| Crystal | Space group | Method | Remark | Excess enthalpy over a mechanical mixture of Fm-3m ZnO and Fm-3m CdO [meV per atom] |
|---|---|---|---|---|
| ordered Zn0.75Cd0.25O | Pm-3m | DFT (LDA) | doubtful: the cell and its end members may not have kept one structure | 102.3 |